Calculated properties

When the reaction Rh(cod)(Cp)* → Rh(cod)* + (Cp)* on Rh(111) precovered with 7.6 O per nm² (1.57 nm² cell, cod: 1,5-cyclooctadiene) is calculated with r2SCAN+rVV10//rev-vdW-DF2 (remark: the same calculation in rev-vdW-DF2 missed its lab check on clean surfaces' barriers; the layer rearranges into a higher form than its reference, and a lower one may exist; the layer has a lower arrangement that the search missed; the energy of spin polarization is rev-vdW-DF2's; the search may have missed a lower arrangement of the layer; the path may rise further; only an estimate, as no saddle converged; the slab's lower magnetic state isn't used), the E$_{a}$ from the adsorbed reactant is 1.06 eV.
When the reaction Pt(CH3)3(Cp)* → Pt(CH3)2(Cp)* + CH3* on Si-terminated PtSi(011) (axes b < a < c) precovered with 2.5 H per nm² (1.58 nm² surface supercell) is calculated with optB88-vdW//rev-vdW-DF2 (remark: the same calculation in rev-vdW-DF2 missed its lab check on clean surfaces' barriers; only an estimate, as no saddle converged; it binds differently on the clean surface), the transition-state energy relative to that on the clean surface, both referenced to the gas phase is 0.11 eV.
When aqueous-phase Sn–O bond breaking by the HF$_{2}$⁻ anion in tin silicate modeled by the SnF$_{3}$-OSi(OH)$_{3}$ cluster (microsolvated by 3 extra waters, 1 mol/L etchant, metal binds the entering ligand first) is calculated with LC-ωPBE-D3(BJ)/SMD//B3LYP-D4 (remark: this method missed its lab check; includes the metal's uptake of water; the metal may hold too few waters; forms with a further bridge, which can be much lower, were left out), the Gibbs free energy of the reactant complex relative to the separated reactants at 25 °C is -132.8 kJ mol⁻¹, the first transition-state free energy referenced to the reactants at infinite separation (tin–fluorine bond formation, 25 °C) is -74.4 kJ mol⁻¹, the G(first intermediate) − G(separated reactants) at 25 °C (intermediate with the bond intact and a new non-water group on the metal) is -143.9 kJ mol⁻¹, the relative Gibbs energy of TS2 (Sn-F formation and H transfer, 25 °C, separated reactants = 0) is -91.5 kJ mol⁻¹, the relative Gibbs energy ΔG of INT2 (bond uncleaved, incoming non-water group bound to the metal, 25 °C, separated reactants as zero) is -151.4 kJ mol⁻¹ and the ΔG(TS3, 2 H transfers) vs. separated reactants at 25 °C is -152.3 kJ mol⁻¹.
When ZrSSe (Se-Zr-S from the top) on PtSe$_{2}$ in the AbC AbC stacking (stacking listed bottom to top, anions in uppercase, layers strained to a common in-plane lattice constant) is calculated with rev-vdW-DF2 (remark: not checked against measurements), the electrostatic potential of the top vacuum region relative to the bottom one is -3.9 mV, the in-plane rigid-layer mode frequency is 18.9 cm⁻¹ and the interlayer breathing mode frequency in the rigid-layer approximation is 31.5 cm⁻¹.
When a Ga atom (neighbours O at 1.83, 1.84 and 1.88 Å; H at 1.62 Å; nearest metal Ga at 3.02 Å; 1.62 Å from the defect) at an O vacancy holding one H (charge +1; as H on metal; the missing O was bonded to 1 In and 2 Ga; nearest metals Ga at 1.8 Å, In at 1.9 Å, Ga at 2.8 Å, Ga at 3.3 Å and Ga at 3.4 Å) in amorphous In-Ga-Zn-O (In:Ga:Zn = 2:3:1) is calculated with r2SCAN (remark: such values missed their lab check; a learned potential made the glass), the ⁷¹Ga NMR quadrupolar coupling parameter C_Q is 10.8 MHz and the quadrupolar asymmetry is 0.22.
When a Zn atom (bonded to 4 O at 1.93 to 2.04 Å) in amorphous In-Ga-Zn-O (In:Ga:Zn = 1:1:4) (sample 5, generated by quenching, no defect introduced) is calculated with r2SCAN (remark: such values missed their lab check; a learned potential made the glass), the ⁶⁷Zn NQCC (C_Q) is 19.3 MHz and the quadrupolar asymmetry is 0.48.
When diffusion of interstitial sulfur in A-lanthanum oxide (path: the lowest for long-range travel within one plane, charge +2) is calculated with PBEsol (remark: a rival form or path lies close; not checked against measurements), the lowest eigenvalue of the saddle-point elastic dipole tensor relative to the orientation-averaged ground state (positive for lattice expansion) is -7.6 eV, the intermediate principal component of the activation elastic dipole, saddle point minus orientation-averaged ground state (positive if it expands the crystal) is 4.6 eV and the maximum eigenvalue of the elastic dipole difference P$_{saddle}$ − ⟨P$_{gs}$⟩, with ⟨ ⟩ the average over orientations (positive = expansive) is 21.3 eV.
When gaseous SiH2(thf) (name: dihydrido(tetrahydrofuran)silicon) is calculated with binary-encounter-Bethe (BEB) theory on G0W0 levels//ωB97X-D3(BJ) (remark: not checked against measurements), the electron energy E$_{max}$ at peak ionization cross section is 68 eV.
When Al(CH$_{3}$)$_{2}$ on Al/Co-terminated CoAl(110) with 6.6 preadsorbed CH$_{3}$ per nm² (0.91 nm² surface supercell) is calculated with RPBE//rev-vdW-DF2 (remark: the same calculation in rev-vdW-DF2 missed its lab check on clean surfaces; the layer rearranges into a higher form than its reference, and a lower one may exist; an adsorbed state may be short-lived), the formation energy relative to Al(s), CH$_{4}$(g) and H$_{2}$(g) is 1.75 eV and the E$_{ads}$ − E$_{ads}$(clean surface), positive if weaker is 1.19 eV.
We ran LDA on zinc blende ZnO doped with Sc on 8.33% of cation sites, charge-compensated by cation vacancies on 4.17% of cation sites (fully relaxed Zn$_{42}$Sc$_{4}$O$_{48}$ supercell, one special quasi-random structure) (remark: the same calculation in HSE06 missed its lab check) and found that its calculated energy gap (counting any defect levels) is 1.05 eV.
When Sc$_{\mathrm{Zn}}$ in rhombohedral ZnInGaO$_{4}$ (indium gallium zinc oxide) [#160] (ordered host, 1×10²⁰ defects per cm³ in charge state +1, excluding free-carrier scattering) is calculated with r2SCAN + T-matrix and Boltzmann transport (remark: this method missed its lab check on dopants that give free carriers; the defect's scattering is probably a little low; the real, disordered material conducts heat much less well), the c-axis lattice thermal conductivity κ$_{L}$ at 300 K is 16.8 W/m·K.
We ran HSE06 on Al on Hf's site next to Si on Hf's site in HfO2 [Pca21] (charge 0, spin 1/2, about C1 symmetry, nucleus: O with 1 Al at 1.89 Å and 2 Hf at 2.07 to 2.20 Å, 2.38 Å from the atom with the most spin) (remark: a lower, rearranged state exists; the electron may be partly the host's own) and found that its smallest-magnitude principal value of the ¹⁷O hyperfine tensor is -5.10 MHz, its ¹⁷O HFC principal value A$_{ii}$ (second largest in magnitude) is -5.66 MHz, its largest-magnitude principal value of the ¹⁷O hyperfine tensor is -87.6 MHz and its core-polarization contribution to the ¹⁷O isotropic hyperfine coupling constant is 23.2 MHz.
When the Va$_{\mathrm{O}}$–Li$_{\mathrm{Mg}}$ complex in MgO (magnesium oxide) (charge 0, spin 1/2, about C4v symmetry, nucleus: Mg with 5 O at 2.03 to 2.09 Å, with the most spin) is calculated with DD-PBE0 on HSE06 geometries, the e²qQ/h for ²⁵Mg is 5.15 MHz and the integrated spin magnetization in the atom's Voronoi volume is 0.154 electrons.
When the N$_{\mathrm{O}}$–N$_{\mathrm{O}}$ complex in tetragonal rutile tin dioxide (charge +2, spin 1, about C1 symmetry, nucleus: Sn with 5 O at 2.01 to 2.08 Å and 1 N at 2.24 Å, 2.93 Å from the atom with the most spin) is calculated with DD-PBE0 on HSE06 geometries (remark: the isotropic part lacks core polarization), the ¹¹⁹Sn isotropic hyperfine parameter is -443 MHz and the anisotropic ¹¹⁹Sn hyperfine coupling constant b (A∥ = a + 2b) is -26.4 MHz.
We ran HSE06 ΔSCF on r2SCAN+rVV10 geometries on a surface As atom (bonded to 3 In, and to Si of the adsorbate; 0.3 Å below the adsorbate-free surface's top heavy atom) beside the adsorbed product of the step SiMe3(NMe2) → SiMe3* + NMe2* on pristine InAs (110) facet (coverage 0.64 × 10¹⁴ cm⁻²) (remark: its lab check passed, but had no case like this; the product may have lower forms) and found that its binding energy offset of the arsenic 3d5/2 photoemission peak from the substrate's own peak is 0.20 eV.
We ran transition-state theory on HSE06-D3(BJ)//r2SCAN+rVV10 on the reaction PH2C(CH3)3(g) → PHC(CH3)3* + H* (dissociative adsorption; PHC(CH3)3 goes to the Ga atom and H to the As atom) at two bonded surface atoms (bare Ga and bare As) on clean GaAs(110) (1.35 nm² cell) (remark: r2SCAN+rVV10 missed its lab check on barriers) and found that its log₁₀ of the first-order rate constant for reaction from the adsorbed state, in s⁻¹, at 400 °C is 2.2, its log₁₀ of the first-order rate constant for reaction from the adsorbed state, in s⁻¹, at 550 °C is 4.2 and its log₁₀ of the first-order rate constant for reaction from the adsorbed state, in s⁻¹, at 700 °C is 5.5.
We ran RPBE on r2SCAN geometries on an extra Si atom in amorphous Ru80P20 (relaxed from the largest voids, mean over sites) (remark: the same calculation in r2SCAN missed its lab check; a learned potential made the glass; some hops end in hardly any well; other atoms move most in some hops; single hops understate the barrier to diffusion) and found that its energy barrier of the most facile single hop is 0.78 eV.
We ran LC-ωPBE-D3(BJ)/SMD//B3LYP-D4 with no outer waters on the aqueous-phase displacement of H2O from the [Pd(H2O)4]²⁺ ion by I⁻ to form [PdI(H2O)3]⁺ (remark: the same calculation in ωB97M-V/SMD missed its lab check; the method's mean absolute error on like measurements is 10.4 log units) and found that its common logarithm of the equilibrium binding constant at 25 °C is 14.6.
When an adlayer of Cp on Ir(100) (1.19 nm² surface supercell) is calculated with r2SCAN+rVV10//rev-vdW-DF2 (remark: not checked against measurements; a forced packing, past saturation), the integral formation energy per adsorbate at 4.2 nm⁻², CH$_{4}$(g)/H$_{2}$(g) references is 4.81 eV.
When Y-doped monoclinic HfO$_{2}$ (P21/c) with Y on 6.25% of cation sites and charge-compensating vacancies on 1.56% of O sites (epitaxially strained to the (001) plane of the polar phase at -2% biaxial strain, in its own lowest-energy orientation, single Hf$_{30}$Y$_{2}$O$_{63}$ SQS) is calculated with PBEsol (remark: not checked against measurements), the energy above the polar Pca2_1 film is -36.9 meV per formula unit.
When the H$_{\mathrm{i}}$–La$_{\mathrm{Hf}}$ complex in HfZrO$_{4}$ (HZO) [#7] (ferroelectric orthorhombic phase with alternating (001) planes of Hf and Zr, q = 0) is calculated with r2SCAN, the net atomic charge from Bader analysis for one O atom 2.9 Å from the center of the defect is -1.36 e, the net atomic charge from Bader analysis for one Hf atom 3.0 Å from the center of the defect is 2.64 e, the net atomic charge from Bader analysis for one O atom 3.1 Å from the center of the defect is -1.33 e, the net atomic charge from Bader analysis for one O atom 3.2 Å from the center of the defect is -1.35 e, the average partial charge from Bader analysis of 3 oxygen atoms 3.5 Å away from the defect center is -1.33 e and the net atomic charge from Bader analysis for one Zr atom 3.8 Å from the center of the defect is 2.65 e.
We ran RPBE on rescaled r2SCAN geometries on a freestanding 0.64-nm-thick (110)-oriented thin film of cubic Nb$_{3}$Al (triniobium aluminide) [#223] (7 atomic planes, Nb termination top and bottom, bulk-truncated d$_{12}$(Nb–Al) = 0.92 Å, 300 K, I ∥ [001]) (remark: not checked against measurements) and found that its width-normalized ballistic conductance at ΔE$_{F}$ = -0.2 eV is 6.43 G₀/nm, its width-normalized ballistic conductance at ΔE$_{F}$ = -0.1 eV is 5.00 G₀/nm, its width-normalized ballistic conductance at ΔE$_{F}$ = +0.1 eV is 3.90 G₀/nm and its width-normalized ballistic conductance at ΔE$_{F}$ = +0.2 eV is 4.05 G₀/nm.
When INT1 for aqueous H$_{3}$PO$_{4}$/H$_{3}$O⁺ cleavage of the Si-N bond in Si(NHSiH$_{3}$)F$_{2}$-NHSiH$_{3}$, a silicon nitride cluster model (3 further explicit waters, etchant at 1 mol/L, its parts already together, associative path; at this point: adduct) is calculated with ωB97M-V/SMD//B3LYP-D4, the WBI(Si–N_leaving) is 0.85, the IAO-derived charge of the silicon center is 1.90 e, the IAO-derived partial atomic charge on the N being displaced is -1.18 e and the Wiberg index of the Si–O bond just formed is 0.63.
We ran r2SCAN on the 12 O atoms (those within 4 Å of the defect) at interstitial H (charge -1; as H on metal; nearest metals In at 1.8 Å, In at 2.8 Å, Zn at 2.9 Å, Ga at 3.2 Å and In at 3.2 Å) in amorphous In-Ga-Zn oxide (In:Ga:Zn = 10:1:1) (remark: not checked against measurements; a learned potential made the glass; usually not the lowest form at this charge; includes a lasting rearrangement of the glass; without the cell's charged background, about 0.2 eV higher per unit of positive charge) and found that its mean initial-state O 1s core-level shift (CLS) in binding energy vs. the same atoms without the defect is 0.06 eV.
We ran r2SCAN molecular dynamics on the recoil ejection of W from the surface of bare WC(0001), ending in W (one trajectory with 13.21 eV imparted along the outward normal to the topmost atom, W, held to the surface by 3 W-C bonds, 0.88 nm² surface cell at 0 K) and found that its backward pull on the W atom 15.29 fs into the trajectory is 7.67 eV/Å, its backward pull on the W atom 30.88 fs into the trajectory is 5.13 eV/Å, its backward pull on the W atom 49.08 fs into the trajectory is 2.67 eV/Å, its backward pull on the W atom 72.47 fs into the trajectory is 3.06 eV/Å, its backward pull on the W atom 98.46 fs into the trajectory is 2.81 eV/Å and its backward pull on the W atom 129.66 fs into the trajectory is 1.94 eV/Å.
We ran harmonic transition-state theory on optB88-vdW//rev-vdW-DF2 on the N(CH$_{3}$)$_{2}$ elimination step Al(N(CH$_{3}$)$_{2}$)(EtCp)* ⟶ Al(EtCp)* + N(CH$_{3}$)$_{2}$* on an IrAl(110) slab with mixed Al/Ir termination (remark: the same calculation in rev-vdW-DF2 missed its lab check on barriers; an adsorbate's ring lies on the surface, and has nearly left its metal; the barrier may be far too high, as the path may not begin at the reactant's lowest pose) and found that its log10 k$_{fwd}$ (s⁻¹) at 200 °C is 4.2, its log10 k$_{fwd}$ (s⁻¹) at 300 °C is 5.8 and its log10 k$_{fwd}$ (s⁻¹) at 400 °C is 6.9.
When Co$_{\mathrm{In}}$ in cubic indium oxide (charge -1, spin 3/2, on the In site with 6 O at a mean 2.19 Å, about C2 symmetry, nucleus: Co with 6 O at 2.09 to 2.24 Å, part of the defect and with the most spin) is calculated with DD-PBE0 on HSE06 geometries, the integrated spin magnetization in the atom's Voronoi volume is 2.765 electrons.
When the gas-phase abstraction TaH3Cp2 + O → TaH2Cp2 + OH is calculated with PW6B95-D3(BJ)//ωB97X-D3(BJ) (remark: the same calculation in ωB97M-V missed its lab check on transition metals' reaction enthalpies; strong spin-orbit coupling is left out), the 298 K reaction enthalpy is -162.9 kJ mol⁻¹.
We ran ωB97M-V/C-PCM//B3LYP-D4 on H$_{3}$O⁺-mediated Ta–O bond hydrolysis in TaO(OH)$_{2}$–OTaO(OH)$_{2}$ (Ta$_{2}$O$_{5}$ cluster model) in aqueous solution (hydrolysis in 1 M etchant with 2 extra explicit solvent waters) (remark: this method missed its lab check; rough, as its top isn't a saddle; the metal has fewer neighbors than in many solids, so may react far more easily than its film; the metal may hold too few waters; ωB97M-V's barriers on metals are below measured ones; forms with a further bridge, which can be much lower, were left out) and found that its Gibbs free energy of activation ΔG‡ at 25 °C for the greatest climb from the reactants or any previously reached minimum is 85.0 kJ mol⁻¹ and its base-10 logarithm of the per-bond Eyring rate in s⁻¹ at 25 °C and an etchant concentration of 1 mol L⁻¹ is -2.1.
When an O atom (bonded to 1 In and 2 Ga; 2.90 Å from the defect) at interstitial H (charge -1; as H on metal; nearest metals In at 1.8 Å, In at 1.9 Å, Ga at 2.6 Å, Ga at 3.0 Å and Ga at 3.1 Å) in amorphous InGaO_x (In/Ga = 1/2) is calculated with HSE06 on r2SCAN geometries (remark: such values missed their lab check; a learned potential made the glass; usually not the lowest form at this charge; includes a lasting rearrangement of the glass), the ¹⁷O quadrupolar coupling constant C_Q is 5.44 MHz.
When aqueous silicon–hydrogen bond oxidation in the SiH(GeH$_{3}$)(OH)–H cluster model of SiGe with H$_{2}$O$_{2}$ as the oxidant (3 additional explicit water molecules, 1 M etchant, stepwise oxidation, alternative to the lowest pathway found) is calculated with r2SCAN-D4/SMD//B3LYP-D4 (remark: this method missed its lab check), the Gibbs free energy of activation ΔG‡ at 25 °C for the greatest climb from the reactants or any previously reached minimum is 71.3 kJ mol⁻¹.
We ran HSE06 on r2SCAN+rVV10 geometries on Zn$_{0.67}$Mg$_{0.33}$O in the wurtzite structure with 4.17% of its O atoms removed without charge compensation (zero pressure, single Zn$_{32}$Mg$_{16}$O$_{46}$ SQS realization, lowest switching path found with all atoms free to move independently, 48 f.u.) (remark: the saddle is unconfirmed) and found that its calculated energy gap (at the transition state) is 2.47 eV.